Computed values

| crystal | case | functional | remark | result |
|---|---|---|---|---|
| SiHF₃* ⟶ SiF₃* + H* at the Si-terminated (011) facet of IrSi (lattice constants b < a < c) | - | RPBE//rev-vdW-DF2 | not checked against measurements | reaction energy (each species adsorbed separately) -0.92 eV |
| amorphous-phase InGaZnO₄ | Zn atom (bonded to 4 O; 3.82 Å from the defect) at an O vacancy (charge +2; the missing O was bonded to 3 In and 1 Zn; nearest metals In at 2.2 Å, Zn at 2.3 Å, In at 2.4 Å, In at 2.6 Å and Ga at 3.1 Å) | r2SCAN | not checked against measurements; a learned potential made the glass; without the cell's charged background, about 0.2 eV higher per unit of positive charge; with the core hole its sign may differ | initial-state Zn 1s binding-energy shift (relative to its element's mean in the defect-free film) 0.14 eV; initial-state Zn 1s binding-energy shift (relative to the same atom without the defect) 0.10 eV |